Computed values

DFT-PBEsol run on ordered Sc0.8In0.2N [C2/m] finished: bulk modulus = 205 GPa
DFT-PBE run on In4SbAs3 [P-43m] finished: bulk modulus = 45 GPa
WC run on AuAgSn3 intermetallic [C2] finished: bulk modulus = 56 GPa
DFT-PBEsol run on KSnPBr2 [P-6m2] finished: bulk modulus = 27 GPa
PET-OMat-S (machine-learned potential) run on MnCoC2O6 [R-3] finished: bulk modulus = 104 GPa
MACE-MPA-0 (machine-learned potential) run on NaLiFe2O4 [P2/m] finished: bulk modulus = 125 GPa
DFT-PBEsol run on NiFeSb [F-43m] (remark: not the ground state) finished: bulk modulus = 129 GPa
PBE+D3(BJ) run on In2Ga2AlSb5 (indium gallium aluminum antimonide) [Imm2] finished: bulk modulus = 46 GPa
DFT-PBE run on ScIn2AlO6 [P-6m2] finished: bulk modulus = 164 GPa
MACE-MPA-0 (machine-learned potential) run on CdSc2SnO6 (cadmium scandium tin oxide) [P-6m2] finished: bulk modulus = 111 GPa
DFT-r2SCAN run on fluorite-type SnO2, with the lattice vectors of ZrO2 finished: bulk modulus = 216 GPa [experiment: unstrained SnO2 (cassiterite (rutile structure), P42/mnm): bulk modulus = 212.3 GPa (298 K, adiabatic)]
DFT-PBE run on B2Al4AsPSb4 [P3m1] finished: bulk modulus = 66 GPa